Computed values

Formula, Space group, Case, Theory, Remark, Result
monoclinic C5GeSi5Sn, Pm, -, GGA-PBE, doubtful: it includes the strain energy of another functional's geometry, formation energy from the elements 0.2 eV per atom
hexagonal Cl3Gd(0001) surface, -, thickness t = 4.0 Å, revPBE, doubtful: it includes the strain energy of another functional's geometry, surface energy per unit area -0.1 J/m²
α-N4Si3, -, "H_i^0 center, 28-site supercell, μ_Si at the Si-rich limit", r²SCAN, doubtful: it includes the strain energy of another functional's geometry, defect formation energy 4.4 eV
cubic NiSiTa(110) surface, F-43m, thickness t = 7.9 Å, WC, doubtful: it includes the strain energy of another functional's geometry, surface energy per unit area 2.2 J/m²